Calculated properties

With SevenNet-0 (machine-learned potential), we obtain for a BeCu2I4(101) slab [I-42m] (15.8 Å film) a surface energy σ of 0.06 J m⁻².
Calculations on a Ti6InSb2(10-10) slab [P-62m] (18.8 Å film) with r2SCAN yield a surface energy σ of 1.68 J m⁻².
Calculations on a TiIrPt(11-20) slab [P63/mmc] (8.7 Å film) with r2SCAN yield a surface energy σ of 2.02 J m⁻².
Calculations on the (110) surface of Hf2Pd2Au [Cmcm] (9.3 Å film) with HSE06 (remark: doubtful: it includes the strain energy of another functional's geometry) yield a surface energy σ of 1.81 J m⁻².
With PBEsol, we obtain for the (100) surface of Pu2Rh2In [P4/mbm] (11.1 Å film) a surface energy σ of 1.51 J m⁻².
With HISS, we obtain for a RhPd4Zn5(101) slab [P4/mmm] (5.9 Å film) (remark: doubtful: it includes the strain energy of another functional's geometry) a surface energy σ of 1.79 J m⁻².
With r2SCAN, we obtain for an InGa2P3(100) slab [C2] (5.9 Å film) a surface energy σ of 0.88 J m⁻².
With PBEsol, we obtain for a Hf2WGa2(100) slab [P4/mbm] (10.3 Å film) a surface energy σ of 2.56 J m⁻².
Calculations on an Y3Ir2AgIn3(10-10) slab [P-62m] (19.7 Å film) with MS0 (remark: doubtful: it includes the strain energy of another functional's geometry) yield a surface energy σ of 1.42 J m⁻².
With r2SCAN+SOC, we obtain for the (110) surface of Ti2TaGe [P4/mmm] (4.7 Å film) a surface energy σ of 1.94 J m⁻².
With PBEsol, we obtain for a ZnNbF6(11-20) slab [P312] (12.5 Å film) a surface energy σ of 0.74 J m⁻².
Calculations on a Fe3Sn(10-10) slab [P63/mmc] (9.3 Å film) with HSE06 (remark: doubtful: it includes the strain energy of another functional's geometry) yield a surface energy σ of 1.07 J m⁻².
Calculations on a Zr6AuAg(100) slab [I4/mmm] (6.7 Å film) with HSE06 (remark: doubtful: it includes the strain energy of another functional's geometry) yield a surface energy σ of 1.70 J m⁻².
Calculations on a PdAu3(0001) slab [P63/mmc] (9.4 Å film) with EAM (force field) yield a surface energy σ of 1.05 J m⁻².
With EAM (force field), we obtain for a MoCo3Al2(110) slab [P4/mmm] (7.7 Å film) a surface energy σ of 1.65 J m⁻².
Calculations on the (11-20) surface of SrMgAg2In2 [P-3m1] (9.4 Å film) with WC (remark: doubtful: it includes the strain energy of another functional's geometry) yield a surface energy σ of 0.90 J m⁻².
Calculations on a Cd2SnGeAs4(100) slab [I-42m] (14.7 Å film) with HSE06 (remark: doubtful: it includes the strain energy of another functional's geometry) yield a surface energy σ of 0.63 J m⁻².
With r2SCAN, we obtain for a MnRhP(010) slab [Pnma] (7.2 Å film) a surface energy σ of 1.71 J m⁻².
Calculations on the (101) surface of tetragonal YNbO4 [I41/a] (14.0 Å film) with r2SCAN yield a surface energy σ of 1.23 J m⁻².
With PET-OMat-S (machine-learned potential), we obtain for a Ti4AlGeN2(11-20) slab [P-6m2] (7.4 Å film) a surface energy σ of 2.03 J m⁻².
Calculations on the (100) surface of GdZnAsO [P4/nmm] (5.9 Å film) with PET-OMat-S (machine-learned potential) yield a surface energy σ of 0.84 J m⁻².
Calculations on the (010) surface of NbW3Mo [Fmm2] (9.0 Å film) with OFR2 (remark: doubtful: it includes the strain energy of another functional's geometry) yield a surface energy σ of 3.17 J m⁻².
Calculations on the (100) surface of PdZn3 [I4/mmm] (9.4 Å film) with r2SCAN yield a surface energy σ of 1.29 J m⁻².
With HISS, we obtain for a CaYCu2Ge2(11-20) slab [P-3m1] (8.4 Å film) (remark: doubtful: it includes the strain energy of another functional's geometry) a surface energy σ of 1.33 J m⁻².
With optB88-vdW, we obtain for a La2RuSi(11-20) slab [R3m] (10.4 Å film) (remark: doubtful: it includes the strain energy of another functional's geometry) a surface energy σ of 1.12 J m⁻².
With r2SCAN+D3(BJ)-ATM, we obtain for a La3PdGe3(010) slab [Imm2] (10.8 Å film) (remark: doubtful: it includes the strain energy of another functional's geometry) a surface energy σ of 1.45 J m⁻².
With HSE06, we obtain for an In4AlPAs4(100) slab [I-4m2] (6.3 Å film) a surface energy σ of 0.65 J m⁻².
Calculations on the (001) face of yttrium disulfide (YS2) [P21/c] (15.4 Å film) with LDA (remark: doubtful: it includes the strain energy of another functional's geometry) yield a surface energy σ of 1.11 J m⁻².
Calculations on a TaMnPt2(100) slab [I4/mmm] (7.7 Å film) with HSE03 (remark: doubtful: it includes the strain energy of another functional's geometry) yield a surface energy σ of 2.14 J m⁻².
Calculations on the (110) surface of Ga2NP [Pmc21] (9.1 Å film) with HISS (remark: doubtful: it includes the strain energy of another functional's geometry) yield a surface energy σ of 0.78 J m⁻².
Calculations on an Y5RuIr4(110) slab [P4/mmm] (9.6 Å film) with PBEsol yield a surface energy σ of 1.58 J m⁻².
Calculations on the (001) surface of InTaO4 [C2/m] (19.9 Å film) with HSE06 yield a surface energy σ of 1.12 J m⁻².